Compound & Space group & System & Method & Remark & Result \\
\hline
low-density a-InGaZnO$_{4}$ model with ρ = 4.75 g·cm⁻³ & - & Zn atom (bonded to 4 O; 3.30 Å from the defect) at interstitial H (charge -1; as H on metal; nearest metals In at 1.9 Å, In at 1.9 Å, Ga at 3.2 Å, Ga at 3.2 Å and Zn at 3.3 Å) & r²SCAN & not checked against measurements; a learned potential made the glass; usually not the lowest form at this charge; includes a lasting rearrangement of the glass; without the cell's charged background, about 0.2 eV higher per unit of positive charge; with the core hole its sign may differ & initial-state Zn 1s core-level binding energy shift relative to the Zn average in the defect-free film -0.21 eV; change in the atom's initial-state Zn 1s binding energy on introducing the defect 0.02 eV \\
bare Mo(110) & - & band of the symmetric C-H stretch of CH3 bonded to C (one mode per cell) at the reacting site after the step EtSH → SEt* + H* (EtSH dissociates at a bond to H), 1.1 nm² cell & rev-vdW-DF2 & not checked against measurements; the product may have lower forms & per-cell infrared absorption intensity for light polarized normal to the surface 4.9 km/mol \\
amorphous In-Ga-Zn-O (In:Ga:Zn = 1:1:2) & - & Ga atom (neighbours O at 1.83, 1.84, 1.87 and 1.95 Å; nearest metal Zn at 2.81 Å; 4.54 Å from the defect) at an O vacancy (charge +1; the missing O was bonded to 1 In, 1 Ga and 2 Zn; nearest metals Ga at 1.9 Å, Zn at 1.9 Å, In at 2.1 Å, Zn at 2.4 Å and In at 3.3 Å) & LAK on r2SCAN geometries & a learned potential made the glass; it may ionize in a larger cell; this form is never the stable one in HSE06 & s-projected atomic spin population (PAW sphere) 0.005 electrons; n$_{p}$↑ − n$_{p}$↓ within the atomic PAW sphere 0.004 electrons; d spin density integrated over the atom's PAW sphere 0.000 electrons \\
P in place of one Si atom 0.6 Å below the Si-terminated hexagonal MoSi2(10-11) surface & - & - & BEEF-vdW on rescaled rev-vdW-DF2 geometries & the same calculation in rev-vdW-DF2 missed its lab check on pure metals & formation energy of substitutional P at the Si site relative to PH$_{3}$(g) − 3/2 H$_{2}$(g) and Si(s) -0.56 eV; impurity segregation energy, E(this site) − E(same site type 4.5 Å deep) -0.70 eV \\
Ti-doped antipolar orthorhombic Pbca Hf$_{0.5}$Zr$_{0.5}$O$_{2}$ with 6.25% of the cation sites occupied by Ti & - & Hf$_{15}$Zr$_{15}$Ti$_{2}$O$_{64}$ SQS supercell, one configuration, matched to the polar phase's (111) plane at -2% biaxial strain, own lowest-energy orientation & r2SCAN+rVV10 & - & average QTAIM atomic charge of Ti 2.36 e; average QTAIM atomic charge of Hf 2.73 e; average QTAIM atomic charge of Zr 2.69 e; average QTAIM atomic charge of O -1.34 e \\
regular zinc-oxygen bond near the interface of amorphous HfO$_{2}$ on amorphous InGaZn$_{4}$O$_{7}$ & - & 0.2 Å into the amorphous HfO2 from interface 1, total charge 0, reaction: among the atoms of Zn-O + H2O, a step that breaks O-Hf and O-H and forms Ga-O, Zn-O, Zn-O, O-Hf and O-H & r²SCAN & one path at one site in one model; a more direct path may be much lower; not checked against measurements & activation energy of the forward reaction 0.75 eV \\
a-SiO$_{2}$ functionalized with OH at 4.1 groups/nm² & - & W atom (in F3W; bonded to 3 F, and to 3 O of the surface) of the adsorbed product of the step O-H* + (O)2WF4* → (O)3WF3* + HF (earlier: WF6 binds at O-H and loses F as HF, then the grafted group loses F as HF to another O-H), adsorbed at an areal density of 0.69/nm² & PBEsol ΔSCF on r2SCAN+rVV10 geometries & its lab check passed, but had no case like this; one small patch, and a learned potential made the glass; the surface is metastable, as it has a lower form; its calibration, in a metal, may not carry over; the product may have lower forms; less sure, as electrons probably drifted into a level that the hole pulls down; functionals disagree widely; less sure for a transition metal in a compound & W 4f7/2 core-electron binding energy (CEBE) from the adsorbate-free substrate's vacuum level on a scale anchored to one measured line 42.51 eV \\
the gas-phase dissociation BrNO → NBr + O & - & - & CCSD(T)//ωB97X-D3(BJ) & not checked against measurements & dissociation energy at 0 K 5.43 eV \\
AlN (aluminium nitride) & P6$_{3}$mc & wurtzite-type, sheared along [0001] on (11$\bar{2}$0) with the remaining stresses relaxed to zero & r²SCAN & past the first instability in r2SCAN & strain normal to the shear plane at 28% shear strain -5.4 %; strain normal to the shear plane at 31.5% shear strain -8.0 %; strain normal to the shear plane at 35% shear strain -19.5 % \\
cubic TaN(100) + 15.6 Cl/nm² (adsorbed on the bare surface) & - & reaction Cl(g) → Cl(surface), periodic surface cell, 0.77 nm² in area & rev-vdW-DF2//r2SCAN+rVV10 & not checked against measurements; a rebuilt layer, which a real surface needn't reach; r2SCAN+rVV10's magnetism here may be an artefact; the slab may be too thin; the starting surface has a lower form & mean ΔE$_{rxn}$ from zero up to this coverage -3.57 eV \\
bare (0001) face of ruthenium & - & (cyclopentadienyl)tris(dimethylamido)hafnium adsorbed on a full inhibitor layer of 1,2,4-triazole (bound by triazole → C2H3N3*; 3.8 per nm²), 10 Pa gas pressure, 1.57 nm² cell & transition-state theory on r2SCAN+rVV10 & not checked against measurements; with estimated vibrations & common logarithm of the fraction of sites occupied by the intact molecule at equilibrium at 250 °C, disregarding reactions -6.7 \\
gas-phase dissociative ionization e⁻ + TiCp(OMe)2 → TiCp(OMe) + OCH3⁺ (rearranged) + 2 e⁻ & - & - & PBE0-D3(BJ)//ωB97X-D3(BJ) & not checked against measurements & thermochemical threshold at 0 K 11.61 eV \\
amorphous In-Ga-Zn oxide (In:Ga:Zn = 3:1:1) & - & Ga atom (neighbours O at 1.83, 1.85, 1.88 and 1.93 Å; nearest metal In at 2.96 Å), defect-free, quenched sample 1 & HSE06 ΔSCF on r2SCAN geometries & not checked against measurements; a learned potential made the glass & Ga 2p binding energy relative to the average for gallium in the defect-free film -0.09 eV \\
Ti (titanium) & P6$_{3}$/mmc & under uniaxial tension along [2$\bar{1}$$\bar{1}$0], all other stress components relaxed & GGA-PBEsol & in r2SCAN the structure is unstable, or nearly so, even before it's strained; sensitive to the electronic smearing & true stress at 1% tensile strain 1.15 GPa; true stress at 2.5% tensile strain 2.55 GPa; true stress at 3.8% tensile strain 3.23 GPa; true stress at 4.4% tensile strain 3.42 GPa; true stress at 5% tensile strain 3.50 GPa; true stress at 6.2% tensile strain 3.51 GPa \\
substitutional Ta on the Al site at the Σ3 (112)[1$\bar{1}$0] symmetric tilt grain boundary of CsCl-type NiAl & - & most stable site, solute coverage of 1 atom per 0.80 nm² & r²SCAN & - & shortest Ta-Ni distance from the solute 2.47 Å; shortest Ta-Al distance from the solute 2.87 Å; Voronoi cell volume of the Ta solute 12.1 Å3 \\
WO3 & P21/c & S on O's site, on the 4e site with 2 W neighbours at a mean 1.97 Å & r2SCAN with HSE06 band edges & a lower state may be missing; such peaks were too low in GaN & peak emission energy E$_{em}$ for hole capture at charge 0 (if radiative) 0.98 eV \\